{"formula": "Ca₂PtPd", "sg": "P4/mmm, no. 123", "xc": "OFR2", "density of states within about 0.4 eV of the Fermi level [states/eV per atom]": 0.300}
{"formula": "full-Heusler MnCo₂Al", "case": "Fe_{Co} center, 1 of 16 replaced", "xc": "BEEF-vdW", "remark": "doubtful", "density of states within about 0.4 eV of the Fermi level [states/eV per atom]": 0.713, "spin polarisation near the Fermi level [%]": 56.68, "net spin moment of the cell [μB]": 31.2, "largest spin moment on one atom [μB]": 2.747}
{"formula": "Ta₉Co₂S₆", "sg": "P6̄2m, no. 189", "case": "Fe_{Co} center, 1 of 4 replaced", "xc": "r²SCAN", "density of states within about 0.4 eV of the Fermi level [states/eV per atom]": 0.495}
{"formula": "Pd₉GaSn₂", "sg": "P4/mmm, no. 123", "case": "Zn_{Pd} center (site 4 of 4), Zn doping level: 5.56%", "xc": "HSE06", "density of states within about 0.4 eV of the Fermi level [states/eV per atom]": 0.179}
{"formula": "Y₅LuRu₄Ni₂", "sg": "I4/mmm, no. 139", "xc": "vdW-DF2", "density of states within about 0.4 eV of the Fermi level [states/eV per atom]": 0.526}
{"formula": "WPd7", "sg": "I4/mmm", "case": "Pt substituting for Pd (next to 8 Pd and 4 W), 1 in 28", "xc": "HSE06", "density of states within about 0.4 eV of the Fermi level [states/eV per atom]": 0.552}
{"formula": "RhCo₇", "sg": "Fm3̄m, no. 225", "case": "Pt_{Rh} center, 1 of 4 replaced", "xc": "PBEsol", "density of states within about 0.4 eV of the Fermi level [states/eV per atom]": 1.213, "spin polarisation near the Fermi level [%]": -50.96, "net spin moment of the cell [μB]": 49.21, "largest spin moment on one atom [μB]": 1.834}
{"formula": "Pd3AuBi2Sb6", "sg": "R-3", "xc": "rev-vdW-DF2", "density of states within about 0.4 eV of the Fermi level [states/eV per atom]": 0.425}
{"formula": "In₂CuMnS₄", "sg": "I4̄2m, no. 121", "case": "V_{In}× center, simulation box of 32 atoms", "xc": "HSE06", "density of states within about 0.4 eV of the Fermi level [states/eV per atom]": 0.128, "spin polarisation near the Fermi level [%]": -19.86, "net spin moment of the cell [μB]": 19.65, "largest spin moment on one atom [μB]": 4.415}
{"formula": "In₃O₄", "sg": "I4₁/amd, no. 141", "case": "Sn_{In} center (4-fold site), 1 of 12 replaced", "xc": "PBEsol", "density of states within about 0.4 eV of the Fermi level [states/eV per atom]": 0.129}
{"formula": "Ru₅Pt₇", "sg": "Cm, no. 8", "case": "Ni_{Pt} center (site 1 of 7), 1 of 21 replaced", "xc": "HSE06", "density of states within about 0.4 eV of the Fermi level [states/eV per atom]": 0.700}
{"formula": "Zr₆N₅", "sg": "C2/m, no. 12", "xc": "r²SCAN", "density of states within about 0.4 eV of the Fermi level [states/eV per atom]": 0.362}
{"formula": "Hf₂ZrTiN₄", "sg": "P4/mmm, no. 123", "case": "O_{N} center (next to 4 Hf and 2 Zr), 1 of 16 replaced", "xc": "r2SCAN+rVV10", "density of states within about 0.4 eV of the Fermi level [states/eV per atom]": 0.375}
{"formula": "α-tin", "sg": "Fd3̄m, no. 227", "case": "Co_{Sn} center, 1 of 32 replaced", "xc": "PBEsol", "remark": "doubtful", "density of states within about 0.4 eV of the Fermi level [states/eV per atom]": 0.279, "spin polarisation near the Fermi level [%]": -0.13, "net spin moment of the cell [μB]": 1.56}
{"formula": "body-centered cubic tungsten", "case": "Y_{W} center, 1 of 32 replaced", "xc": "PBEsol", "density of states within about 0.4 eV of the Fermi level [states/eV per atom]": 0.443}
{"formula": "Nb₂V₃Al", "sg": "R3̄m, no. 166", "case": "v_{Nb}× center, simulation box of 24 atoms", "xc": "PBEsol", "density of states within about 0.4 eV of the Fermi level [states/eV per atom]": 1.088}